compound	symmetry	case	theory	remark	result
AgBa	-	(010)-oriented slab, thickness of about 10 Å, with substitution of the outermost Ag by Au	r2SCAN	-	work function φ 2.43 eV
Al2As4Ga3P	Cm	-	HSE06	-	heat of formation -0.54 eV/atom
SiTi5	Cmmm	Mn_{Ti} defect (site 1 of 3), sublattice concentration 1/30	HSE06	-	DOS within ~0.4 eV of E_F 0.809 states/eV per atom
CrFeSi2Y	I-4m2	(100) surface, slab thickness = 7.7 Å	WC	-	DOS within ~0.2 eV of E_F 0.658 states/eV per atom; spin polarization ratio near the Fermi energy -10.50 %; largest on-site spin moment 2.896 μ_B
AlCoPtTi	I-4m2	-	HSE06	-	G_VRH 107.1 GPa; E_VRH 274.3 GPa; polycrystalline Poisson's ratio ν (Hill average) 0.280; polycrystalline P-wave velocity 5.885 km/s; transverse acoustic velocity v_T in polycrystalline form 3.251 km/s; Θ_D (elastic) 453.3 K
LaRhSn5	P4/mmm	In_{Sn} defect (11-fold site), sublattice concentration 1/20	r2SCAN	doubtful: the cells may differ in a second way, such as a distortion that only some of them made, so their differences needn't come from the stated change	unit-cell parameter a 4.691 Å; c-axis lattice parameter 7.910 Å; mean dopant–neighbour distance over the 11 closest atoms 3.205 Å; relative change in mean atomic volume 0.329 %
PuB12	Fm-3m	(001) surface, 3.7 Å film	r2SCAN	-	DOS within ~0.2 eV of E_F 0.383 states/eV per atom; spin polarization ratio near the Fermi energy 37.04 %; largest on-site spin moment 4.910 μ_B
As2SeSiY4	I-4m2	-	r2SCAN	-	unit-cell parameter a 5.818 Å; c-axis lattice parameter 11.64 Å; density 5.160 g/cm^3; ⟨d_NN⟩ 2.888 Å; minimum interatomic distance 2.867 Å
NNb3Si	Cmcm	(110) surface, slab thickness = 6.3 Å	PBEsol	-	work function φ 3.84 eV
BiGaPd2Ti2	I-42d	neutral Pd_{Bi} defect, 24-site supercell, all Δμ = 0 relative to the elemental phases	PET-OMat-S (machine-learned potential)	-	energy of formation 1.18 eV
AsHfP	P4/nmm	-	HSE06	doubtful: it includes the strain energy of another functional's geometry	heat of formation -0.94 eV/atom
Ag5Au6In	Immm	(001) surface, slab thickness = 6.1 Å	HSE06	-	DOS within ~0.2 eV of E_F 0.293 states/eV per atom
Ni8Ti	I4/mmm	(100) surface, slab thickness = 11.1 Å	CHGNet 0.3.0 (machine-learned potential)	-	surface energy γ 1.77 J/m²
AgCl6PdTl2	Fm-3m	Zn_{Tl} defect, sublattice concentration 1/8	HSE06	-	substitutional energy 2.96 eV
Pd7In3	C2/m	-	PBEsol	-	lowest optical phonon frequency at Γ (imaginary shown as negative) 67.84 1/cm
H2Ra2Te	-	(101)-oriented slab, ~8 Å thick, indexed on the ordered crystal's axes, outermost H replaced by I	PBEsol	-	thickness excluding van der Waals radii 8.971 Å; nearest-neighbour separation between a substitutional atom and the host film 3.484 Å